GGA-PBEsol gives a slab model of the (0001) surface of cobalt (thickness ~8 Å, Fe replacing the outermost Co atoms) a net spin moment of 2.02 Bohr magnetons per atom.

GGA-PBE predicts that the (110) surface of CoAg2Cu (P4mm) (5.8 Å film) has a net spin moment of 0.43 Bohr magnetons per atom.